[r2SCAN] HfO2 [Pca2_1, No. 29], (H_i + La_Hf) complex, lowest-energy configuration for each charge state (remark: not checked against measurements): algebraically smallest eigenvalue of Pij, the elastic dipole tensor, in the 0 charge state (positive if the crystal expands) = 18.4 eV, second-largest principal component of the elastic dipole tensor for charge state 0 (positive if the defect expands the lattice) = 21.6 eV, elastic dipole tensor, max. principal value (q = 0, > 0 for expansion) = 23.4 eV